DFT results

Calculations on the (112̄0) Ca₄Ag₂InGa surface in R3̄m (13.0 Å thick film) with DFT (LDA) (remark: doubtful: it includes the strain energy of another functional's geometry) yield a surface formation energy of 0.9 J m⁻².

Calculations on the (100) CaPdAuGa₂ surface in P4/nmm (4.2 Å thick film) with hybrid DFT (HSE06) (remark: doubtful: it includes the strain energy of another functional's geometry) yield a surface formation energy of 0.9 J m⁻².

With hybrid DFT (HSE06), we obtain for the (11-20) surface of La6Ag2Zn in P-3m1 (10.9 Å film) (remark: doubtful: it includes the strain energy of another functional's geometry) a surface formation energy of 0.7 J m⁻².

With PET-OMAD-S (machine-learned potential), we obtain for the (001) surface of Mg5TiIr6 in Immm (13.0 Å film) a surface formation energy of 1.8 J m⁻².

With PET-OMAD-S (machine-learned potential), we obtain for the (010) La₃Rh₂In₃ surface in C2/m (9.6 Å thick film) a surface formation energy of 1.0 J m⁻².

With rVV10, we obtain for the (100) MgPbSe₂ surface in C2/m (16.2 Å thick film) (remark: doubtful: it includes the strain energy of another functional's geometry) a surface formation energy of 0.7 J m⁻².

With DFT (PBEsol), we obtain for the (010) LaAsS surface in Pnma (9.8 Å thick film) a surface formation energy of 1.3 J m⁻².

Calculations on the (001) Zn₂WO₄ surface in C2/c (10.8 Å thick film) with SOGGA (remark: doubtful: it includes the strain energy of another functional's geometry) yield a surface formation energy of 0.9 J m⁻².